{"formula": "CsH₂KS₂", "sg": "Pm, monoclinic", "xc": "GGA-PBEsol", "conduction-band effective mass [m0]": 0.38}